Calculated properties

Q: What does DFT-HSE06 give for ordered Pb4CdTe0.5S1.5Se3 [Pm] (remark: doubtful: it includes the strain energy of another functional's geometry)?
A: The excess enthalpy over a mechanical mixture of R3m Pb4CdS2Se3 and R3m Pb4CdTe2Se3 is 9.160 meV per atom.